We ran r2SCAN on an O atom (bonded to 1 In and 2 Ga; 3.08 Å from the defect) at an O vacancy (charge 0; the missing O was bonded to 1 In, 1 Ga and 2 Zn; nearest metals Ga at 1.5 Å, In at 1.9 Å, Zn at 2.2 Å, Zn at 2.5 Å and In at 3.5 Å) in amorphous InGaZnO4 generated with a cooling rate of 270 K/ps (remark: not checked against measurements; a learned potential made the glass; with the core hole its sign may differ) and found that its O 1s binding energy shift without final-state effects, relative to the O average in the defect-free film is 0.40 eV and its defect-induced initial-state shift in the O 1s binding energy of the same atom is -0.21 eV.